Computed values

half-Heusler NbIrGe in F-43m (-3% uniaxial strain along [111]) was studied in HSE, where its calculated minimum direct band gap equals 1.837 eV.
Within GGA-PBEsol, Cu2YMg in P4/mmm, #123 is found to have a bulk resistivity × MFP, directional mean of 10.81 10⁻¹⁶ Ω m², a ρλ perpendicular to the c-axis of 11.36 10⁻¹⁶ Ω m², a ρλ along the c-axis of 9.863 10⁻¹⁶ Ω m², a Poisson's ratio (Hill) of 0.309, a longitudinal acoustic velocity (polycrystalline average) of 4.506 km/s and an aggregate shear-wave velocity VS of 2.367 km/s.
ordered CdAs1.5P0.5 in C2, #5 was studied in PET-MAD-S 1.6 (machine-learned potential), where its direction-averaged lattice contribution to the thermal conductivity at 300 K equals 3.370 W/(m K) and its average lattice thermal conductivity of the isotopically pure crystal at 300 K equals 3.397 W/(m K).
Cd4SeS2Te in Pm was studied in HSE, where its ρ_calc equals 5.223 g/cm3, its average nearest-neighbor distance ⟨dNN⟩ equals 2.600 Å, its cell parameter a equals 7.056 Å, its b-axis lattice constant equals 4.331 Å, its cell length c equals 7.493 Å and its conventional-cell β equals 90.10 deg.
Within r2SCAN+D3(BJ)-ATM, Sr6Te4SSe in C2/m is found to have an orientationally averaged effective hole mass (harmonic average) of 0.418 m_0 and an alloy formation enthalpy from the C2/m parent compounds Sr6S5Se and Sr6Te5Se of 24.44 meV atom⁻¹.
AlGaInSb3 in Cc, #9 was studied in MACE-MPA-0 (machine-learned potential), where its G_VRH equals 22.30 GPa, its polycrystalline Young's modulus (Hill) equals 57.70 GPa, its Poisson's ratio (Hill) equals 0.294, its hardness (Vickers, empirical estimate) equals 3.367 GPa, its longitudinal acoustic velocity (polycrystalline average) equals 3.898 km/s and its aggregate shear-wave velocity VS equals 2.106 km/s.
Within GGA-PBEsol, La3GeSeS in C2, #5 is found to have a volume of 27.2 Å3/atom.
Within HSE, MnSrF6 in R-3m, #166 is found to have an E_f of -3.11 eV/atom.
Within HSE, VLuSe4 in I41/a, #88 is found to have a highest phonon frequency at q = 0 for the cell used in the calculation of 357.2 cm⁻¹.
Within GGA-PBEsol, AgMgCl3 in R-3, #148 (remark: doubtful) is found to have an orientationally averaged effective hole mass (harmonic average) of 1.894 m_0.
Within r²SCAN, FeBa2O2F2 in I4/mmm, #139 (with the lattice vectors of Sr2FeO2F2) (remark: without LO-TO splitting) is found to have an ω_max(Γ) of 466 cm⁻¹.
ordered CsSr0.5Ca0.5Br3 in Fm-3m, #225 was studied in HSE, where its lowest zone-center optical phonon frequency (negative if imaginary) equals -26.15 cm⁻¹.
Within r²SCAN, luzonite-type In0.25Ga0.75P in P-43m, #215 is found to have a highest phonon frequency at q = 0 for the cell used in the calculation of 367.6 cm⁻¹ and an alloy formation enthalpy from the F-43m parent compounds InP and GaP of 24.77 meV atom⁻¹.
Within GFN1-xTB (tight binding), Al2In2NP3 in Amm2, #38 (remark: without LO-TO splitting) is found to have an ω_max(Γ) of 396 cm⁻¹.
Within r²SCAN, NaZr2PTe2 in R-3m is found to have a volume of 24.3 Å3/atom.
AgLi2Y3 in P4/mmm, #123 was studied in GGA-PBEsol, where its near-Fermi-level density of states (DOS, window half-width ≈ 0.2 eV) equals 0.992 states/eV per atom, its G_VRH equals 22.51 GPa, its polycrystalline Young's modulus (Hill) equals 57.25 GPa, its elastic stiffness coefficient c11 equals 62.83 GPa, its elastic stiffness coefficient c12 equals 35.21 GPa and its elastic stiffness coefficient c13 equals 31.56 GPa.